Simulation summary

Within HSE, Ag2AlInSe4 (C2) is found to have a ΔH_mix relative to AgInSe2 (I-42d) and AgAlSe2 (I-42d) of 0.757 meV atom⁻¹.